Simulation summary

With HSE06, we obtain for InNiSb(110) (F-43m, #216) (film thickness 4.4 Å) a computed E_g of 0.00 eV.
With r2SCAN+rVV10, we obtain for silver on the iridium site in Ti6IrPd (Pm-3, #200) (sublattice concentration 1/4) a DOS within ~0.4 eV of E_F of 1.242 states/eV per atom.
Calculations on BaCaMg4Bi4 (Cmmm, #65) with revTPSS (remark: doubtful: it includes the strain energy of another functional's geometry) yield an E_f of -0.56 eV atom⁻¹.
With LDA, we obtain for Sb4STe5 (Cm, #8) (remark: doubtful: it includes the strain energy of another functional's geometry) an E_f of -0.13 eV atom⁻¹.
With WC, we obtain for calcium on the sodium site (next to 4 F and 2 H) in Na4HF3 (Pm-3m, #221) (sublattice concentration 1/16) (remark: doubtful) a net magnetic moment of the simulation cell (spin only) of 0.272 Bohr magnetons and a largest on-site spin moment of 0.003 Bohr magnetons.
With r²SCAN, we obtain for cadmium on the aluminum site (site 1 of 3) in FeAl6 (Cmcm, #63) (sublattice concentration 1/24) a lattice parameter a of 7.412 angstrom, a lattice parameter b of 6.367 angstrom, a c-axis lattice parameter of 8.842 angstrom, an average distance from the dopant site to its 11 nearest neighbors of 2.790 angstrom and a relative change in mean atomic volume of 1.617 %.
With HSE06+D3(BJ), we obtain for cobalt on the arsenic site (site 1 of 2) in α-arsenic(III) selenide (sublattice concentration 1/16) (remark: doubtful: it includes the strain energy of another functional's geometry) a substitution energy E_sub of 0.87 eV.
Calculations on YPd2Si(10-10) (P63/mmc, #194) (film thickness 7.3 Å) with PBEsol yield a vacuum work function of 3.68 eV.
With PBEsol, we obtain for the (100) surface of RbCl3 (P-1) (11.0 Å film) a conduction band minimum below the vacuum level of 4.55 eV.
Calculations on InB4N4P (R3m) with WC yield a DOS within ~0.4 eV of E_F of 0.147 states/eV per atom.
With MACE-MPA-0 (machine-learned potential), we obtain for Mg3ZnGa4 (Immm, #71) an E_f of -0.08 eV atom⁻¹.
Calculations on cobalt on the silicon site in Hf3Si2 (P4/mbm, #127) (sublattice concentration 1/12) with r2SCAN+rVV10 yield a substitution energy E_sub of 2.16 eV.
Calculations on neutral antisite manganese on the calcium sublattice in a sheet of Ca2MnBr6 (supercell size: 27 atoms) with MS1 yield a computed largest energy gap near the Fermi level of 3.190 eV and a computed highest occupied to lowest unoccupied eigenvalue gap of 3.190 eV.
Calculations on TlHClBr (Cm) with PET-OMAD-S (machine-learned potential) yield a lowest optical phonon frequency at Γ (imaginary shown as negative) of 60.69 cm⁻¹.
With r²SCAN, we obtain for RbInP (C2/m, #12) a hole effective mass (harmonic mean over directions) of 0.505 mₑ.
Calculations on beta-lead(IV) oxide(100) (P42/mnm, #136) (film thickness 5.0 Å) with GW (G₀W₀@r2SCAN) yield a computed E_g of 2.22 eV. As measured, bulk PbO2 (β, P42/mnm) has an optical gap of 1.7 eV.